Simulation summary

Within HSE06 hybrid DFT, H interstitial near the GeO2–Ge(001) interface (depth of 0.8 Å in amorphous GeO2 from interface 1, 1 O neighbor(s) in charge state +1, 1 O neighbor(s) in charge state -1) (remark: one site in one model; one charge is only metastable; the H stays a proton, with its electrons on the stack's own atoms; this method missed its lab check; includes rebonding) is found to have an ε_vert(0→+1) − E_V(Ge) of -0.10 eV, an E(q = +1, geometry of q = 0) − E(q = +1, relaxed geometry) of 0.96 eV and a mass-weighted distortion ΔQ (+1/0) of 15.7 amu^½ Å.